Simulation summary

A Si atom (bonded to 2 Ge at 2.40 Å and 1 Si at 2.40 Å; 0.0 Å from the defect's centre; 0.3 Å into the Si0.75Ge0.25 from the Si0.75Ge0.25/SiO2 interface at the channel's lower face) at a Si dangling bond (backed by two Ge and one Si) (charge -1; 0.3 Å into the Si0.75Ge0.25 from the Si0.75Ge0.25/SiO2 interface at the channel's lower face) in a stack of HfO2/SiO2 on s-Si0.75Ge0.25(001) (pseudomorphic to Si) was studied in HSE06 ΔSCF (remark: atoms' shifts narrowly missed their lab check; one small model of the interface; the alloy is an ordered stand-in; the frozen core made Si's shifts 12% too large in test molecules), where its ΔE_B(Si 2p) with respect to the mean E_B inside the Si0.75Ge0.25 without the defect equals -1.37 eV.
A C interstitial (C_i) in C (space group Fd-3m) (charge -1, spin 1/2, about C2v symmetry, nucleus: C with 4 C at 1.49 to 1.56 Å, 2.21 Å from the atom with the most spin, mean of 4 alike) was studied in r2SCAN on HSE06 geometries (remark: in a test radical the isotropic part was over 25% off the all-electron value), where its ¹³C isotropic hyperfine parameter a_iso equals 41.7 MHz and its dipolar ¹³C hyperfine coupling constant T (A∥ = a_iso + 2T) equals 3.29 MHz.